Crystal	Space group	Case	Theory	Remark	Result
ZnInTlSiTe$_{4}$	I222, no. 23	under uniaxial strain of +1.5% in the [100] direction	BEEF-vdW	-	ΔE vs. the undeformed cell 1.046 meV/atom; σ (uniaxial, tension positive) 0.702 GPa
K$_{4}$HClBr$_{2}$	P2/m, no. 10	under biaxial strain of +0.75% in the (001) plane	r²SCAN	-	lowest optical phonon frequency at Γ (imaginary shown as negative) 47.13 1/cm; ε$_{∞}$ (isotropic average) 2.423; directionally averaged long-wavelength refractive index 1.557
Hf2ZrSe2Te4	P3m1	+1.6% uniaxial strain along [11-20]	DFT-LDA	-	cell volume per atom 26.5 Å3/atom
Al2BN2P	Imm2	-	HSE	-	theoretical direct gap E$_{g}$,dir 2.348 eV
SnMgCa	P4/nmm, no. 129	-	PET-OMAD-S (machine-learned potential)	-	E$_{form}$ -0.58 eV/atom
AuAgBa$_{2}$Sb$_{2}$	Pc, no. 7	-	r²SCAN	doubtful: the gap is so narrow that the bands may be crossed or inverted	theoretical direct gap E$_{g}$,dir 0.214 eV
RuNbSb half-Heusler	-	-	HSE	-	theoretical band gap 1.04 eV
LuZnPO	R-3m	-	GGA-PBEsol	-	m$_{h}$* (harmonic average over directions) 0.339 m_e; Voigt–Reuss–Hill shear modulus 62.30 GPa; E$_{Hill}$ 158.0 GPa; elastic stiffness constant C$_{11}$ 205.3 GPa; elastic stiffness constant C$_{12}$ 82.64 GPa
PtTe	Cmcm	-	HSE	-	mean density of states in a window of roughly ±0.4 eV centred on E$_{F}$ 0.444 states/eV per atom
TaZr$_{3}$N	Pm-3m, no. 221	-	SCAN	-	mean density of states in a window of roughly ±0.2 eV centred on E$_{F}$ 0.596 states/eV per atom
Ba3ZnN2O	P4/mmm	-	r²SCAN	-	a-axis lattice constant 4.107 Å; unit cell dimension c 9.166 Å; density ρ 5.599 g cm⁻³; average distance from each atom to its closest neighbor 2.283 Å
PtGeSi	F-43m	-	GGA-PBEsol	-	mean density of states in a window of roughly ±0.2 eV centred on E$_{F}$ 0.421 states/eV per atom; ⟨v$_{F}$⟩ 8.664 10⁵ m/s; directionally averaged bare plasma frequency 7.344 eV; product of resistivity and electron mean free path, averaged over directions 8.743 10⁻¹⁶ Ω m²
SnSi$_{5}$P$_{6}$	Cm, no. 8	-	rVV10	-	bulk modulus 41 GPa
SmNi2P2	Fmmm, no. 69	+3% biaxial strain in the (001) plane, other dimensions held	HSE	-	magnetization M 0.00 μ_B/atom
SnC	P42/mnm	-	rev-vdW-DF2	-	theoretical band gap 0.88 eV
palladium monogermanide	R-3m, no. 166	-	WC	-	mean density of states in a window of roughly ±0.2 eV centred on E$_{F}$ 0.418 states/eV per atom; ⟨v$_{F}$⟩ 8.751 10⁵ m/s